DFT results

formula, space group, system, theory, result
AgMg2GaTe4, "I-4, no. 82", -, r²SCAN+rVV10, B0 43 GPa
MgNi6As4, "P-6m2, no. 187", "(11-21) face, spin-restricted", r2SCAN, E_surf 0.92 J/m2